1. wurtzite GaN with Ca on 12.5% of the cation sites and Ge on 12.5% of the cation sites, stress-free, one quasi-random Ga36Ca6Ge6N48 cell: HSE06 (remark: not checked against measurements) a-axis lattice parameter 3.253 Å, c lattice parameter 5.246 Å
2. C-doped SrZrO$_3$ perovskite (1 C replacing Zr per 8 f.u.), zero-stress geometry, space group P1, pseudocubic axes labelled so that a ≤ b ≤ c: LDA (remark: not checked against measurements) cell length a 4.040 Å, unit-cell edge length b 4.041 Å, unit cell parameter c 4.062 Å, formula unit volume V$_{fu}$ 66.28 Å3, ⟨B–X–B⟩ angle (B = octahedral cation, X = bridging anion) 152.5 °, largest cell-angle deviation Δθ$_{max}$ from 90° 1.3 °
3. polar orthorhombic (Pca21) ZrO$_2$ with Sr on 3.12% of the cation sites and Nb on 6.25% of the cation sites, zero pressure, one Zr$_{29}$Nb$_2$SrO$_{64}$ SQS: HSE06 (remark: not checked against measurements) a-axis lattice parameter 5.280 Å, cell parameter b 5.062 Å, c lattice parameter 5.093 Å
4. wurtzite ZnO alloyed with Cd at 8.33% of the cation sites, (0001)-oriented film at 0% biaxial strain, single Zn$_{44}$Cd$_4$O$_{48}$ special quasirandom structure: PBEsol (remark: not checked against measurements) a-axis lattice parameter 3.259 Å, c lattice parameter 5.252 Å
5. Li/B co-doped zinc-blende ZnO (4.17% Li and 4.17% B, as fractions of cation sites), zero pressure, one Zn$_{44}$Li$_2$B$_2$O$_{48}$ SQS: PBEsol (remark: not checked against measurements) a-axis lattice parameter 4.495 Å
6. the 180° domain wall on (11-20) in wurtzite Al0.667Lu0.333N, the armchair inversion boundary, one random arrangement of 240 sites: r2SCAN+rVV10 lattice parameter a of a single domain 3.317 Å, single-domain lattice parameter c 5.088 Å
7. carbon-doped polar orthorhombic Hf$_{0.5}$Zr$_{0.5}$O$_2$ (space group Pca2_1), C on 1.56% of anion sites, compensating V_O on 1.56% of O sites, zero pressure, one Hf$_{16}$Zr$_{16}$CO$_{62}$ SQS: PBEsol (remark: not checked against measurements) a-axis lattice parameter 5.221 Å, cell parameter b 5.053 Å, c lattice parameter 5.078 Å
8. rs-ZnO with 8.33% La and 4.17% charge-compensating vacancies on the cation sites, zero pressure, one Zn$_{42}$La$_4$O$_{48}$ SQS: LDA (remark: not checked against measurements) a-axis lattice parameter 4.315 Å